First-principles data

In2BaTe4 (space group #66) | HSE06 with spin-orbit coupling where it matters, at 300 K | HSE06 electron DOS mass 0.28 mₑ
chalcopyrite GaAlAs2 (space group I-42d) | r2SCAN+rVV10 | static k value 11.6
BaGaF5 (space group P212121) | the Bethe-Salpeter equation (on r2SCAN's bands) | S1 exciton binding energy (BSE) 1.516 eV | singlet–triplet exchange splitting of the lowest exciton 197.9 meV | polarization-maximized oscillator strength of the lowest bright excitonic transition 0.7 per nm³ | total oscillator strength of the first bright excitonic transition 0.23 per nm³ | energy difference ΔE between the first non-dark singlet state and the lowest singlet state 9 meV | first bright exciton energy above S1 9 meV
La3PbO6(21-34) slab (space group #148) | r2SCAN | surface energy σ 0.89 J/m²
In3La(111) slab (space group #221) | r2SCAN | surface energy σ 0.74 J/m²
Al2Zn3O6 (space group #160) | r2SCAN | computed band gap 2.23 eV
Al2GaN3 (space group #36) | r2SCAN | density ρ 4.28 g/cm3 | signed distance to the hull of all other phases (positive above) 2 meV atom⁻¹ | E_coh 5.37 eV atom⁻¹
hafnium titanate (HfTiO4) (space group #18) | HSE06 | computed band gap 4.38 eV; vs experimental value: HfTiO4 (orthorhombic, Pbcn): optical gap 3.42 eV (film, annealed, indirect allowed transition, XPS Hf:Ti 0.38:0.62, optical absorption)